Computed values

Calculations on an F atom (bonded to Si of the surface; one of 2 alike) of reacted F2 (split into 2 × F (on Si)) on bare Si0.5Ge0.5(100), with buckled dimers (p(2×2)) (coverage 0.82 per nm²) with r²SCAN+rVV10 (remark: one random arrangement of the alloy; other products may be lower) yield an interatomic distance of the F-Si bond (adsorbate to substrate) of 1.61 Å and a z − z(top heavy atom of the adsorbate-free surface) of 1.1 Å.
Calculations on a nearest-neighbor Y_Hf–F_O pair in tetragonal HfSiO4 [I4_1/amd, tetragonal] (charge state 0, Cs symmetry) with HSE06 at r²SCAN's lattice yield a F-Si bond distance at the defect site of 1.649 Å.
Calculations on a nearest-neighbor Ge_Si–F_C pair in 4H-SiC [P6_3mc, hexagonal] (4H structure, charge state -1, defect point group C1) with r2SCAN meta-GGA yield a F-Si bond distance at the defect site of 1.631 Å and a net spin magnetic moment of 0 μB.
Calculations on a surface F atom (bonded to Si of the adsorbate; 0.2 Å above the adsorbate-free surface's top heavy atom) beside reacted Si(OEt)4 (split into C6H15FO3Si (with F from the slab, with no bond to the surface) and C2H5O (on Si)) on Si(100)-(2×1):F with F–Si–Si–F dimers (surface coverage 0.85 nm⁻²) with r²SCAN+rVV10 (remark: other products may be lower) yield a bond length between surface F and adsorbate Si of 1.61 Å.